Computed values

HSE06 hybrid DFT gives a Mg substitutional on Si next to a Ge substitutional on Si (MgSi–GeSi) in β-Si3N4 (charge -1, spin 1/2, about Cs symmetry, nucleus: Ge with 4 N at 1.81 to 1.82 Å, part of the defect, 1.82 Å from the atom with the most spin) an e²qQ/h of ⁷³Ge of -11.7 MHz, an EFG asymmetry parameter η of 0.35, a N↑ − N↓ in the atom's Voronoi cell of -0.002 electrons, a PAW-sphere s spin population of the atom of -0.005 electrons, a local p-channel spin population (PAW-sphere projection) of -0.011 electrons and an integrated d spin density inside the atomic PAW sphere of 0.008 electrons.
HSE06 hybrid DFT gives Ge on Al's site next to Y on Al's site in alpha-Al2O3 (R-3c) (charge 0, spin 1/2, about C3 symmetry, nucleus: Ge with 6 O at 1.98 to 2.12 Å, part of the defect and with the most spin) (remark: this charge is never the stable one) an e²qQ/h of ⁷³Ge of -9.67 MHz, an EFG asymmetry parameter η of 0.00, a N↑ − N↓ in the atom's Voronoi cell of 0.392 electrons, a PAW-sphere s spin population of the atom of 0.433 electrons, a local p-channel spin population (PAW-sphere projection) of -0.003 electrons and an integrated d spin density inside the atomic PAW sphere of -0.001 electrons.
PBEsol on HSE06 geometries gives an Y substitutional on Ge (YGe) in α-quartz GeO2 (P3121) (charge 0, spin 1/2, about C1 symmetry, nucleus: Ge with 4 O at 1.73 to 1.81 Å, 1.81 Å from the atom with the most spin) (remark: a lower, rearranged state exists) an e²qQ/h of ⁷³Ge of -12.5 MHz and a N↑ − N↓ in the atom's Voronoi cell of -0.007 electrons.
PBEsol on HSE06 geometries gives a Zn substitutional on In next to a Ge substitutional on In (ZnIn–GeIn) in bixbyite In2O3 (Ia-3) (charge +1, spin 1/2, on the In site with 6 O at a mean 2.18 Å and the In site with 6 O at a mean 2.19 Å, about C1 symmetry, nucleus: Ge with 6 O at 1.89 to 1.98 Å, part of the defect, 5.23 Å from the atom with the most spin) (remark: a lower, rearranged state exists; the sign means little, as η is near 1) an e²qQ/h of ⁷³Ge of -11.7 MHz.
PBEsol on HSE06 geometries predicts that K in an interstitial position next to a Ge substitutional on Si (K_i–Ge_Si) in α-quartz SiO2 (P3221) (charge 0, spin 1/2, about C1 symmetry, nucleus: Ge with 4 O at 1.83 to 1.90 Å, part of the defect and with the most spin) (remark: this charge is never the stable one) has an e²qQ/h of ⁷³Ge of -36.5 MHz and a N↑ − N↓ in the atom's Voronoi cell of 0.462 electrons.